- Zn-doped GaAlAs2 (P-4m2, 6.25% of Ga sites substituted, 6.8×10²⁰ cm⁻³), ordered alloy, periodic array of neutral dopants, at the undoped r2SCAN lattice, no spin-orbit coupling: HSE06 on r2SCAN geometries (remark: this method missed its lab check) calculated doping-induced band gap change between the host-like band edges -0.028 eV
- bulk GaAs (F-43m) in which 3.12% of the arsenic sites are occupied by tin (impurity density 6.9×10²⁰ cm⁻³), periodic array of neutral dopants, at the undoped r2SCAN lattice, no spin-orbit coupling: LAK on r2SCAN geometries (remark: the same calculation in HSE06 missed its lab check) calculated doping-induced band gap change between the host-like band edges -0.197 eV
- 4H-SiC (P63mc) doped with titanium to 3.0×10²¹ cm⁻³ (6.25% of the silicon sites), periodic array of neutral dopants, site beside 4 C (quasi-cubic), at the undoped r2SCAN lattice, site symmetry 3m, no spin-orbit coupling: LAK on r2SCAN geometries (remark: the same calculation in HSE06 missed its lab check; another form is close in energy, and other methods may prefer it; other states lie between the host-like edges) calculated doping-induced band gap change between the host-like band edges 0.111 eV
- cubic BN (F-43m) with Se on 1.56% of the N sites (1.3×10²¹ cm⁻³), periodic array of neutral dopants, at the undoped r2SCAN lattice, no spin-orbit coupling: LAK on r2SCAN geometries (remark: the same calculation in HSE06 missed its lab check) calculated doping-induced band gap change between the host-like band edges -0.233 eV
- heavily selenium-doped 3C-SiC (F-43m, doping concentration 3.0×10²¹ cm⁻³, 6.25% C-site substitution), periodic array of neutral dopants, at the undoped r2SCAN lattice, no spin-orbit coupling: LAK on r2SCAN geometries (remark: the same calculation in HSE06 missed its lab check) calculated doping-induced band gap change between the host-like band edges -0.314 eV
- rutile GeO2 (P42/mnm) with Zr on 6.25% of the Ge sites (2.2×10²¹ cm⁻³), periodic array of neutral dopants, at the undoped r2SCAN lattice, no spin-orbit coupling: LAK on r2SCAN geometries (remark: the same calculation in HSE06 missed its lab check) calculated doping-induced band gap change between the host-like band edges 0.343 eV
- anatase-phase TiO2 (space group I41/amd) with 6.25% of the Ti atoms replaced by Sn (1.8×10²¹ cm⁻³), periodic array of neutral dopants, at the undoped r2SCAN lattice, no spin-orbit coupling: r2SCAN (remark: the same calculation in HSE06 missed its lab check) calculated doping-induced band gap change between the host-like band edges 0.078 eV
- Ia-3 phase of In2O3 with chlorine incorporated at 1.04% of its oxygen sites (4.8×10²⁰ dopants per cm³), periodic array of neutral dopants, at the undoped r2SCAN lattice, no spin-orbit coupling: TASK on r2SCAN geometries (remark: the same calculation in HSE06 missed its lab check) calculated doping-induced band gap change between the host-like band edges -0.014 eV
- heavily germanium-doped AlAs (F-43m, 1.4×10²¹ dopant atoms/cm³ on 6.25% of the arsenic sites), periodic array of neutral dopants, at the undoped r2SCAN lattice, no spin-orbit coupling: LAK on r2SCAN geometries (remark: the same calculation in HSE06 missed its lab check) calculated doping-induced band gap change between the host-like band edges -0.221 eV
- heavily phosphorus-doped ZnTe (F-43m, 1.1×10²¹ dopant atoms/cm³ on 6.25% of the tellurium sites), periodic array of neutral dopants, at the undoped r2SCAN+rVV10 lattice, no spin-orbit coupling: TASK on r2SCAN geometries (remark: the same calculation in HSE06 missed its lab check) calculated doping-induced band gap change between the host-like band edges -0.036 eV
- N-doped Si3Ge (P-4m2, 2.08% of Ge sites substituted, 2.5×10²⁰ cm⁻³), ordered alloy, periodic array of neutral dopants, at the undoped r2SCAN lattice, site symmetry m, no spin-orbit coupling: r2SCAN (remark: not checked against measurements; another form is close in energy, and other methods may prefer it; other states lie between the host-like edges) calculated doping-induced band gap change between the host-like band edges -0.010 eV
- ZnO (P63mc) with V on 2.78% of the Zn sites (1.2×10²¹ cm⁻³), periodic array of neutral dopants, at the undoped r2SCAN lattice, no spin-orbit coupling: r2SCAN (remark: the same calculation in HSE06 missed its lab check) calculated doping-induced band gap change between the host-like band edges 0.037 eV
- 2H-MoS2 (P63/mmc) with a substitutional Fe_Mo density of 7.7×10²⁰ cm⁻³ (4.17% of the Mo sublattice), bulk layered crystal, periodic array of neutral dopants, at the undoped r2SCAN+rVV10 lattice, site symmetry mm2, no spin-orbit coupling: r2SCAN on r2SCAN+rVV10 geometries (remark: not checked against measurements; another form is close in energy, and other methods may prefer it; other states lie between the host-like edges) calculated doping-induced band gap change between the host-like band edges 0.005 eV
- As-doped Si3Ge (P-4m2, 0.521% of Si sites substituted, 1.9×10²⁰ cm⁻³), ordered alloy, periodic array of neutral dopants, site beside 2 Si and 2 Ge, at the undoped r2SCAN lattice, site symmetry mm2, no spin-orbit coupling: TASK on r2SCAN geometries (remark: the same calculation in HSE06 missed its lab check; another form is close in energy, and other methods may prefer it) calculated doping-induced band gap change between the host-like band edges -0.017 eV
- InSb (F-43m) with N on 3.12% of the Sb sites (4.5×10²⁰ cm⁻³), periodic array of neutral dopants, at the undoped r2SCAN+rVV10 lattice, no spin-orbit coupling: HSE06 on r2SCAN geometries (remark: this method missed its lab check; the doped cell's gap is inverted; the doped cell is a semimetal) calculated doping-induced band gap change between the host-like band edges -0.514 eV
- bromine-doped c-ZnS (F-43m) (Br on 6.25% of S sites, 1.6×10²¹ Br atoms per cm³), periodic array of neutral dopants, at the undoped r2SCAN lattice, no spin-orbit coupling: LAK on r2SCAN geometries (remark: the same calculation in HSE06 missed its lab check) calculated doping-induced band gap change between the host-like band edges 0.007 eV